First-principles data

Q: What does PBEsol on r2SCAN geometries give for Os diffusing by the vacancy mechanism in NiSi (#62) (Ni-substitutional, in a pair with V_Ni, axes chosen so that c > a > b) (remark: not checked against measurements; activation energies built on it missed their lab check)?
A: The activation energy for migration in the [100] direction is 3.09 eV, the upper bound on the 3D migration barrier is 3.09 eV and the highest saddle-point energy for solute jumps, relative to the most stable solute–vacancy pair is 3.09 eV.

Q: What does r2SCAN-D4/SMD//B3LYP-D4 give for the aqueous cleavage of the Si-C bond of SiF3-CH2OH (a cluster model of a low-k film, as made or after a plasma) by HF2⁻ (3 further explicit waters, etchant at 1 mol/L, associative path) (remark: this method missed its lab check)?
A: The largest free energy barrier at 25 °C measured from the reactants or any preceding minimum is 94.7 kJ/mol and the log10 of the Eyring rate constant per bond (s⁻¹) at 25 °C and 1 M etchant is -3.8.

Task: estimate the HSE06 on r2SCAN geometries result for an O atom (of a hydroxyl; neighbours Ga at 1.86 Å (which has 5 O), Ga at 1.94 Å (5 O); H at 0.997 Å; 1.0 Å from the defect) at interstitial H (charge +1; as a hydroxyl; nearest metals Ga at 2.3 Å, Ga at 2.3 Å, Ga at 2.5 Å, Ga at 3.3 Å and Ga at 3.3 Å) in amorphous Ga-Zn oxide (Ga:Zn = 5:1) (remark: such values missed their lab check; a learned potential made the glass).
Answer: NQCC C_Q for ¹⁷O 6.82 MHz and electric field gradient asymmetry parameter 0.47

Task: estimate the HSE06 result for the (Vac_O + Si_Hf) complex in ferroelectric orthorhombic HfO2 (charge -3, spin 1/2, on the O site with 3 Hf at a mean 2.10 Å, about C1 symmetry, nucleus: O with 3 Hf at 2.06 to 2.11 Å, 2.93 Å from the atom with the most spin) (remark: the electron may be partly the host's own; the sign means little, as η is near 1).
Answer: e²qQ/h for ¹⁷O 1.80 MHz and asymmetry parameter η 0.96

Task: estimate the rev-vdW-DF2 result for an ordered monolayer of the phosphonic acid C12H24F3O3P (R-PO(OH)2 → RPO3H* + ½ H2, R = 12,12,12-trifluorododecyl) on clean Cu(100) (grafting density 4.51 molecules/nm², 2 per simulation cell) (remark: not checked against measurements).
Answer: reaction energy per molecule relative to the uncoated surface and gas-phase molecules (negative = favorable) -2.63 eV, areal reaction energy ΔE/A (uncoated surface and gas as reference, ΔE < 0 favorable) -11.9 eV/nm² and bare-substrate work function 4.81 eV

Task: estimate the PBEsol result for Ti diffusion along the coincidence-site-lattice interface between Cu(111) and N-terminated WC-structured TaN(0001) (4:3 supercell match, relative rotation 30°, with the strain (-0.6% and -0.6%) applied to TaN) (remark: the same calculation in r2SCAN missed its lab check; an idealized interface; may depend on the cell's width).
Answer: excess energy of interstitial or interstitialcy Ti over the most favorable Ti state there 2.83 eV

Task: estimate the PBEsol result for Ni (Fm-3m) (in tension along [111], other stresses relaxed) (remark: this method missed its lab check; in PBEsol an instability sets in before the peak).
Answer: tensile σ_ideal (first true-stress peak) 38.9 GPa and theoretical strength as a fraction of the modulus of elasticity E 0.105

Q: What does ωB97M-V//ωB97X-D3(BJ) give for the gas-phase dissociative ionization e⁻ + Cu(acac)(py) → Cu(py) + acac⁺ (rearranged) + 2 e⁻ (acac: acetylacetonato, py: pyridine) (remark: not checked against measurements)?
A: The 0 K thermochemical threshold energy is 12.42 eV.

Q: What does RPBE give for an isolated Co adatom at the B-type step (triangular microfacet) on Ru(0001) (remark: the same calculation in r2SCAN+rVV10 missed its lab check on metal adatoms)?
A: The ΔE_ads at the bottom of the step, from the free atom (negative for exothermic adsorption) is -3.942 eV.

Q: What does LDA give for a bilayer of H-WSeTe (Se-W-Te from the bottom) on H-WSeTe (Te-W-Se from the bottom) in AbA AcA stacking (registry given bottom first, anions in caps) (remark: not checked against measurements)?
A: The total energy referenced to the AbA BaB-stacked structure is 78.09 meV per unit cell and the van der Waals gap (distance between facing atomic planes) is 3.730 Å.

Task: estimate the r2SCAN+rVV10 result for the reaction O-H* + (O)2SiH(NMe2)* → (O)3SiH* + HNMe2 (later ligand exchange; following O-H* + SiH(NMe2)3 → O-SiH(NMe2)2* + HNMe2 and then O-H* + O-SiH(NMe2)2* → (O)2SiH(NMe2)* + HNMe2; the grafted Si is bonded to two O of the surface) on hydroxylated Al2O3(0001) of the α phase, with 15.3 bridging OH groups per nm² (calculated in a cell of 1.37 square nanometers).
Answer: TS bond length of the new H-N bond 1.07 Å, TS bond length of the new Si-O bond 2.29 Å, TS bond length of the scissile O-H bond 1.59 Å and TS bond length of the scissile Si-N bond 1.88 Å

Task: estimate the PBE0-D3(BJ)/SMD//B3LYP-D4 result for the reaction of the F⁻ anion with Si(OH)2F–OSiH3 (model compound for SiO2) that cleaves the Si–O linkage in water (plus 6 explicit H2O, etchant conc. 1 M, proceeding associatively) (remark: this method missed its lab check).
Answer: largest free energy barrier at 25 °C measured from the reactants or any preceding minimum 59.6 kJ/mol and log10 of the Eyring rate constant per bond (s⁻¹) at 25 °C and 1 M etchant 2.3

Task: estimate the LAK on r2SCAN geometries result for an O atom (bonded to 2 In and 2 Zn; 3.62 Å from the defect) at an O vacancy (charge +2; the missing O was bonded to 2 In and 2 Zn; nearest metals Zn at 2.1 Å, In at 2.2 Å, In at 2.6 Å, Zn at 2.8 Å and Zn at 3.1 Å) in amorphous In-Ga-Zn oxide (In:Ga:Zn = 5:1:6) (remark: such values missed their lab check; a learned potential made the glass).
Answer: NQCC C_Q for ¹⁷O 1.90 MHz

Task: estimate the HSE06 result for the (F_i + Zn_In) complex in bixbyite In2O3 (most stable configuration of each charge state) (remark: not checked against measurements).
Answer: relaxation volume ΔV_rel of the -1 charge state, Fermi energy at the valence band edge 4.4 Å3 and Ω_rel for q = -1 with EF at the conduction-band minimum -1.5 Å3

Q: What does PBE0-D3(BJ)/SMD//B3LYP-D4 give for the aqueous cleavage of the Si-Si bond of SiH(OH)2-SiH3 (a cluster model of silicon) by acid hydrolysis with H3O⁺ (3 further explicit waters, etchant at 1 mol/L, an alternative to the lowest path found, associative path) (remark: this method missed its lab check; probably too high, as the hydronium must stay beside the bond)?
A: The largest free energy barrier at 25 °C measured from the reactants or any preceding minimum is 147.7 kJ/mol.

Task: estimate the LAK on r2SCAN geometries result for an In atom (bonded to 6 O; 3.19 Å from the defect) at interstitial H (charge +1; as a hydroxyl; nearest metals In at 2.7 Å, In at 2.7 Å, In at 2.7 Å, In at 3.2 Å and In at 3.2 Å) in In-Ga-Zn oxide (amorphous, 10:1:1 metal atomic ratio) (remark: such values missed their lab check, which had only other elements; a learned potential made the glass; the structure isn't a minimum in HSE06).
Answer: C_Q(¹¹⁵In) -104 MHz